Computed values

crystal & case & functional & remark & ¹¹⁵In quadrupolar coupling constant C_Q [MHz] & quadrupole asymmetry parameter η \\
\hline
a-InGaZnO$_{4}$ at a low density of 5.24 g/cm³ & In atom (bonded to 6 O; 2.78 Å from the defect) at interstitial H (charge +1; as a hydroxyl; nearest metals Zn at 2.5 Å, Zn at 2.5 Å, In at 2.8 Å, In at 2.8 Å and Ga at 2.9 Å) & r2SCAN & such values missed their lab check, which had only other elements; a learned potential made the glass; includes a lasting rearrangement of the glass & -304 & 0.53 \\